Calculated properties

When a Sn_Ga center in gallium(III) nitride (GaN) (defects of charge +1 at 1×10²⁰ cm⁻³, no scattering by free electrons or holes, mean over crystal directions) is calculated with PBEsol (partly with r2SCAN force constants) + T-matrix and Boltzmann transport (remark: the same calculation in r2SCAN missed its lab check on dopants that give free carriers; the defect's scattering is probably a little low), the lattice thermal conductivity at 300 K with defect scattering from force-constant changes only is 195 W m-1 K-1.
We ran optB88-vdW//r2SCAN+rVV10 on the reaction [C6H6N]* + HfCpCl3 → Cl* + [C6H6N]Hf(C5H5)Cl2 (HfCpCl3 = trichloro(cyclopentadienyl)hafnium) at a full inhibitor layer of aniline (bound by aniline → C6H6N* + ½ H2; 5.4 per nm²) on clean (111) surface of copper (1.48 nm² supercell) (remark: not checked against measurements; a surface atom is drawn up, over an unknown barrier; the separated products may be too high) and found that its reaction energy including product desorption, relative to the separated reactants is 1.43 eV.
We ran r2SCAN meta-GGA on an O vacancy near the interface of Si2N2O on Si(001) (2.3 Å into the amorphous Si2N2O from interface 2, at a site bonded to 2 Si, Fermi level at the VBM of Si, against O2 molecules) (remark: one site in one model; includes a wider rearrangement of the stack; not checked against measurements) and found that its E_f (q = +2) is 6.99 eV and its E_f (q = +1) is 6.71 eV.
We ran r2SCAN meta-GGA on flat, uncovered (010) face of YSi in the CrB structure, ending in a layer of Y atoms (termination with the outermost layer 0.68 Å above the (Si) layer beneath it, primitive surface unit cell) (remark: not checked against measurements) and found that its fraction of electrons reflected into a different band is 0.12.
When the initial uptake of (cyclopentadienyl)trimethoxohafnium with no inhibitor on amorphous WO3 with 4.1 OH per nm² (a model of tungsten's native oxide) versus amorphous SiO2 with 4.1 OH per nm² (precursor at 10 Pa) is calculated with transition-state theory on r2SCAN+rVV10 (no better than guessing on published processes) (remark: this method missed its lab check on sticking probabilities; first steps on ideal surfaces, not a film's selectivity; one patch of a glass that a learned potential made; the slab has a lower form; this approach missed its lab check on selectivity; uptake on oxidised W may be too high), the decades of uptake selectivity, oxidised W over SiO2, at 150 °C is 0.0, the decades of uptake selectivity, oxidised W over SiO2, at 250 °C is 0.0 and the decades of uptake selectivity, oxidised W over SiO2, at 350 °C is 0.6.
We ran transition-state theory on rev-vdW-DF2//r2SCAN+rVV10 on the reaction Ru(dmbd)(CO)3 → C9H9O3Ru* + H* (by C-H scission; Ru(dmbd)(CO)3 = tricarbonyl(2,3-dimethylbutadiene)ruthenium) at a full inhibitor layer of 3-hexyne (bound by hexyne → C6H9* + ½ H2; 3.2 per nm²) on clean (0001) surface of ruthenium (cell footprint 1.57 nm², gas pressure set to 10 Pa) (remark: not checked against measurements; the inhibitors move aside, over an unknown barrier; with estimated vibrations) and found that its lg(k/s⁻¹) for the reaction starting from the adsorbed state, 250 °C is -8.5.
We ran a collision-limit estimate on ωB97M(2)//PBE0-D3(BJ) on the gas-phase reaction SiCl2(OH2) → SiCl2 + H2O (remark: not checked against measurements; at the collision or kT/h limit) and found that its log10 k_∞ (s⁻¹), upper bound, 400 °C is 13.1.
We ran transition-state theory on rev-vdW-DF2//r2SCAN+rVV10 on the reaction MoF6 → MoF5* + F* at a full inhibitor layer of 3-hexyne (bound by hexyne → C6H9* + ½ H2; 2.8 per nm²), less one molecule per cell, on bare TiN(100) slab (cell footprint 1.78 nm², gas pressure set to 10 Pa) (remark: not checked against measurements; an unconfirmed saddle; its electronic state is in doubt; with estimated vibrations) and found that its Arrhenius activation energy E_a with the adsorbed state as initial state, T = 400 °C is 0.52 eV, its lg(k/s⁻¹) for the reaction starting from the adsorbed state, 400 °C is 9.3, its log10(k_rev/s⁻¹) at 400 °C is -1.7 and its log10 of the probability of reaction per gas-surface collision at 400 °C is 0.0.
We ran DD-r2SCAN on the F_O–V_O pair in m-hafnium dioxide (at the energy minimum of the migration path) (remark: a rival form or path lies close; not checked against measurements) and found that its relaxation volume at charge +1, Fermi level at the top of the valence band is -2.2 Å^3 and its relaxation volume in charge state +1 with the Fermi level at the conduction band minimum is -0.9 Å^3.
We ran transition-state theory with Eckart tunneling on PBE0-D3(BJ)//ωB97X-D3(BJ) on the gas-phase reaction SiCl(CH3)3 + Si(OH)3(Si(OH)3) → Si(CH3)3(Si(OH)3) + SiCl(OH)3 (second reactant: a molecular model of an oxygen vacancy, which is an Si-Si bond; surface modeled: silica) (remark: not checked against measurements; another of the model's groups binds in the highest saddle, which may lie too low) and found that its log₁₀[k_∞(100 °C)/(cm³ molec⁻¹ s⁻¹)] is -45.2, its log₁₀[k_∞(200 °C)/(cm³ molec⁻¹ s⁻¹)] is -39.3, its log₁₀[k_∞(300 °C)/(cm³ molec⁻¹ s⁻¹)] is -35.4 and its log₁₀[k_∞(400 °C)/(cm³ molec⁻¹ s⁻¹)] is -32.6.
We ran RPBE-D3//r2SCAN+rVV10 on HfCp(NMe2)3 adsorbed on hydroxylated hexagonal La2O3(0001), with 10.0 OH per nm² (0.83 intact molecules per nm²) (remark: not checked against measurements; one of several forms of this termination; the surface is metastable, as it has a lower form) and found that its adsorption energy (negative if bound) is -1.23 eV.
We ran r2SCAN + T-matrix and Boltzmann transport on a Pt_In center in indium(III) phosphide (InP) ([defect] = 1×10²⁰ cm⁻³, q = -1, ignoring scattering from mobile carriers) (remark: this method missed its lab check on dopants that give free carriers; the defect's scattering is probably a little low; rough, as its electronic state depends on the k-points) and found that its lattice thermal conductivity at 300 K with defect scattering from force-constant changes only is 22.0 W m-1 K-1.